1. Pca2_1 HfO₂ (010) slab in vacuum (8 cation layers), polar axis ∥ c, surface O-to-F exchange (2 F per O) at a coverage of 2 exchanged O per 26 Å² on each face: r2SCAN+rVV10 (remark: not checked against measurements) projection of the mid-slab polar displacement onto its bulk direction, normalized by the bulk magnitude 83 %, magnitude of the in-plane cation–anion polar displacement at the film center 0.239 Å, absolute value of the out-of-plane polar displacement u_OOP (cations relative to anions, slab centre) 0.000 Å
2. Pca2_1 ZrO₂ (101) slab in vacuum (8 cation layers), polar axis along c, 3 H₂O adsorbed on each surface per 37 Å² cell: r2SCAN+rVV10 (remark: not checked against measurements; it may have no barrier to the lower form; only metastable) projection of the mid-slab polar displacement onto its bulk direction, normalized by the bulk magnitude 58 %, magnitude of the in-plane cation–anion polar displacement at the film center 0.170 Å, polar displacement Δz (cation minus anion) in the central layers of the slab, toward the positive surface 0.068 Å
3. Pca2_1 Hf₀.₅Zr₀.₅O₂ (101) slab in vacuum (16 cation layers), polar axis: c, ordering: alternate Hf and Zr planes, adsorbates: none: r2SCAN+rVV10 (remark: not checked against measurements; it may have no barrier to the lower form; only metastable) projection of the mid-slab polar displacement onto its bulk direction, normalized by the bulk magnitude 60 %, magnitude of the in-plane cation–anion polar displacement at the film center 0.174 Å, polar displacement Δz (cation minus anion) in the central layers of the slab, toward the positive surface 0.067 Å